rhombohedral TaSeS [R-3m], 2/2 superlattice | rev-vdW-DF2 | density of states within about 0.4 eV of the Fermi energy: 0.488 states/eV per atom
orthorhombic niobium ruthenium oxide NbRuO4 [Pmn21], 2/2 superlattice | MACE-MPA-0 (machine-learned potential) | average volume per atom: 11.8 A^3/atom
monoclinic TiNiGeSi [Pm] | GGA-PBEsol | unit-cell parameter a: 5.941 Å | lattice constant b: 2.886 Å | c lattice constant: 6.499 Å | density ρ: 6.179 g/cm^3 | average nearest-neighbour interatomic distance: 2.412 Å | β (conventional cell): 91.47 degrees
MgCdC3 [P2/c], 2 + 2 superlattice | r²SCAN | energy at which optical absorption first reaches 10 per micrometre: 1.771 eV | power reflection coefficient at 589 nm: 33.07 % | refractive index n (λ = 589 nm): 3.536 | extinction coefficient k at 589 nm: 0.747 | refractive index n (λ = 193 nm): 1.732 | extinction coefficient k at 193 nm: 1.283
monoclinic Cd2Mg4S2Te3Se [Cm] | r²SCAN | average volume per atom: 29.1 A^3/atom
MnPd4Ni3 [I4/mmm] | GGA-PBEsol | magnetic moment: 0.88 μB/atom
Sc2CuAl3 [P3m1] | r²SCAN | density of states within about 0.4 eV of the Fermi energy: 0.535 states/eV per atom
orthorhombic intermetallic HfScRu [Pmmm], 1/1 superlattice | vdW-DF-cx | density of states within about 0.4 eV of the Fermi energy: 0.820 states/eV per atom
orthorhombic intermetallic Zr4Co4NiPd [Pmmn], 2/2 superlattice | r²SCAN | average distance between Pd and its 4 nearest neighbours: 2.528 Å
β-RbCuC2 | r²SCAN+D3(BJ) (remark: doubtful: it includes the strain energy of another functional's geometry) | formation energy per atom: 0.25 eV per atom
monoclinic cobalt vanadium sulfide CoVS3 [P21/m] | PBEsol+DMFT | largest long-lived d-shell local moment in the paramagnetic state: 0.464 μB | maximum equal-time d-shell moment: 1.877 μB | quasiparticle mass enhancement factor m*/m_b: 1.440
monoclinic silver gold oxide AgAuO2 [P2/m], 1/1 superlattice | rev-vdW-DF2 | power reflection coefficient at 589 nm: 39.99 % | refractive index n (λ = 589 nm): 2.604 | extinction coefficient k at 589 nm: 2.090 | refractive index n (λ = 193 nm): 1.628 | extinction coefficient k at 193 nm: 1.345
monoclinic Mg3Cd3Se2Te4 [Cm] | HSE | calculated energy gap: 2.06 eV
CoPtCu [C2/m] | MACE-MPA-0 (machine-learned potential) | modulus of rigidity (Hill average): 75.05 GPa | Hill-averaged Young's modulus: 198.3 GPa | Poisson's ratio (Hill): 0.321 | polycrystalline longitudinal sound velocity: 4.618 km s⁻¹ | shear sound speed (polycrystalline): 2.369 km s⁻¹ | θ_D from elastic constants: 334.8 K
monoclinic manganese zinc molybdenum oxide MnZnMo2O8 [P2], 1/1 superlattice | HSE | calculated energy gap: 1.88 eV
YSi3 [Cmcm] | AM05 (remark: doubtful: it includes the strain energy of another functional's geometry) | formation energy per atom: -0.43 eV per atom
trigonal silver gallium sulfide AgGaS2 [P3m1] | HSE | calculated energy gap: 1.83 eV; vs experiment: AgGaS2 (I-42d): band gap 2.6 eV
Co2GaGe [Fm-3m] | MACE-MPA-0 (machine-learned potential) | average volume per atom: 11.9 A^3/atom
hexagonal intermetallic BaRh3Pb2 [P6/mmm] | GGA-PBEsol | average volume per atom: 21.6 A^3/atom
orthorhombic Ta2SiGe3 [Amm2] | HSE | average volume per atom: 15.6 A^3/atom
monoclinic Eu2HFCl2 [P21/m], 2/2 superlattice | GGA-PBEsol | average volume per atom: 18.0 A^3/atom
orthorhombic intermetallic Mn4FeCoNi2 [Pmmm], 1/1 superlattice | GGA-PBEsol (remark: doubtful) | density ρ: 9.091 g/cm^3 | average nearest-neighbour interatomic distance: 2.424 Å | unit-cell parameter a: 2.428 Å | lattice constant b: 4.857 Å | c lattice constant: 6.998 Å | average distance between Fe and its 12 nearest neighbours: 2.445 Å
hexagonal Ti2SeS [P-6m2], 3/3 superlattice | HSE | average volume per atom: 15.5 A^3/atom
B2 MoW, 1/1 superlattice | HSE | B_0: 310 GPa